First-principles data

tetragonal In8Mg4Sr in I4/mmm, no. 139 by r²SCAN -> absorption of a small sphere in water (400 to 700 nm) 8.2 μm²/μm³, absorption of a small sphere in water (700 to 1350 nm) 2.5 μm²/μm³
orthorhombic Sn2Sr5As6 in Pbam, no. 55 by r2SCAN+rVV10 shifted to the HSE06 gap -> refractive index at 589 nm (along a) 3.55, refractive index at 589 nm (along b) 3.56, refractive index at 589 nm (along c) 3.70
tetragonal Ni4CaSbP2 in P4/mmm, no. 123, 121Sb Mössbauer spectroscopy by r²SCAN -> isomer shift against InSb (Sb) 2.28 mm/s, quadrupole coupling (Sb) -1.39 mm/s, field gradient Vzz (Sb) 3.17 ×10²¹ V/m², field gradient's asymmetry (Sb) 0.00
Ta4NbRh5 in P4/mmm by r²SCAN -> states at the Fermi level 0.71 per eV per atom
monoclinic CoRbOSe in P2_1, no. 4 by r2SCAN+rVV10 -> energy of formation -0.99 eV/atom
trigonal Ti3ZrC2Sb2 in P3m1, no. 156 by r²SCAN -> bulk modulus 144 GPa
rhombohedral Ga3In14Pt2O8F15 in R-3, no. 148 by r²SCAN -> electron mass (in the ab plane) 0.43 m_e, electron mass (along c) 1.8 m_e
monoclinic PdMn2Cl8 in C2/m, no. 12 by r2SCAN+U+rVV10 -> field gradient Vzz (Mn) -1.31 ×10²¹ V/m², field gradient's asymmetry (Mn) 0.42, quadrupole coupling size (Mn) 10.5 MHz, highest NQR line (Mn) 3.04 MHz
trigonal Bi2Sr2Te5 in P-3m1, no. 164 by r2SCAN+rVV10 -> nearest neighbours (Bi–Te) 3.08 Å, nearest neighbours (Sr–Te) 3.29 Å
orthorhombic ZrPd3Rb2S6 in Fmmm, no. 69 by r²SCAN -> volume 24.6 Å³/atom
monoclinic Mn3Co5O16 in Cm, no. 8 by r2SCAN+U -> net moment 0.00 μB/atom
monoclinic PaCrMgO6 in C2, no. 5 by r²SCAN -> sizes of spin moments (with spin-orbit coupling, Cr) 0.89 μB, net spin moment (with spin-orbit coupling) 1.00 μB per formula unit
Rh4PdBe5 in P4/mmm by r²SCAN -> reflectance (450 nm) 45 %, reflectance (550 nm) 49 %, reflectance (633 nm) 63 %, reflectance (650 nm) 65 %
SrCa2YPt in P4/mmm by r²SCAN -> wavelength (dip in reflectance) 670 nm, reflectance (dip in reflectance) 56 %
monoclinic Sc2TmK3O6 in C2/m, no. 12 by r²SCAN -> distance to the next valence band 0.00 eV
orthorhombic Zn3Au2 in Fdd2, no. 43 by r²SCAN -> mean Bader basin volume (Au) 20.1 Å³, mean Bader basin volume (Zn) 12.2 Å³